DFT results

When Ta2RuRh intermetallic (Fm-3m) is calculated with SG4 (remark: doubtful: the cell is unstable against strain in DFT), the elastic modulus C11 is 119.5 GPa, the elastic modulus C12 is 333.5 GPa and the elastic modulus C44 is 72.64 GPa.
When AgYSeTe (R-3m) is calculated with HSE06, the ΔHf is -1.27 eV per atom.